Calculations on an O atom (bonded to 2 Ga and 1 Zn at 1.83 to 2.04 Å) in amorphous InGaZnO4 cooled from the melt at 3 K/ps (melt-quench model no. 4, without defects) with r2SCAN with semicore states (remark: such values missed their lab check; a learned potential made the glass) yield a ¹⁷O quadrupole coupling constant (C_Q) of 4.57 MHz. Calculations on an O atom (bonded to 2 In and 1 Zn; to 3 In and 1 Zn without the defect; 1.85 Å from the defect) at interstitial H (charge -1; as a hydroxyl; nearest metals In at 2.6 Å, Zn at 2.6 Å, In at 2.7 Å, In at 2.8 Å and Zn at 2.9 Å) in amorphous indium gallium zinc oxide with an atomic ratio of In:Ga:Zn = 10:1:1 with HSE06 on r2SCAN geometries (remark: such values missed their lab check; a learned potential made the glass; it may ionize in a larger cell; metals trap two of the electrons, and in HSE06 such forms are almost never as stable as charge +1) yield a ¹⁷O quadrupole coupling constant (C_Q) of 4.09 MHz.